Calculated properties

monoclinic ordered CuGa0.5Al0.5O2 [P2/m] (at p = 5 GPa) was studied in PBE+D3 (remark: doubtful), where its harmonic mean of the directional hole effective masses equals 1.064 mₑ.